{"formula": "pristine monoclinic ZrO2(-111)", "case": "Si atom (bonded to 3 H and N, and to O of the surface) of intact adsorbed trisilylamine, surface concentration Γ = 0.75 nm⁻²", "xc": "PBEsol ΔSCF on r2SCAN+rVV10 geometries", "remark": "not checked against measurements; at best metastable, as a reacted form is lower", "Si 2p3/2 CLS (reference: Si bonded to 3 H and N in SiH3(NSi2H6) gas) [eV]": -1.50}
{"formula": "(101) surface of α-cristobalite SiO2 with a single-silanol density of 4.9 nm⁻²", "case": "Si atom (in C6H18SbSi2Sn; bonded to 3 C and Sb; one of 2 alike) of the adsorbed product of the step O-SnCl* + Sb(SiMe3)3 → O-Sn(Sb(SiMe3)2)* + SiMe3Cl (earlier: SnCl2 binds at O-H and loses Cl as HCl), surface concentration Γ = 0.61 nm⁻²", "xc": "HSE06 ΔSCF on r2SCAN+rVV10 geometries", "remark": "not checked against measurements; the product may have lower forms; less sure, as electrons probably drifted into a level that the hole pulls down", "core-level Si 2p3/2 binding-energy shift (relative to Si bonded to 3 C and Sb in gaseous Sb(SiMe3)3) [eV]": -0.18}